Simulation summary

revPBE+D3(BJ) gives B2 AuMg (biaxial ε_∥ = +3%, (111) plane) a near-Fermi-level density of states (DOS, window half-width ≈ 0.2 eV) of 0.283 states/eV per atom, an average Fermi velocity of 13.31 10⁵ m/s, an energy relative to the unstrained structure of 18.51 meV/atom and an average in-plane stress (tensile positive) of 5.574 GPa.
PBE predicts that Al4Cu2NiPt (Pmm2) (sheared by +6.75% between the [001] and [010] axes) has a mean distance to the closest neighbouring atom of 2.549 Å, a minimum first-shell coordination distance d_min of Pt of 2.588 Å and a longest Pt bond length in the first coordination shell of 3.151 Å.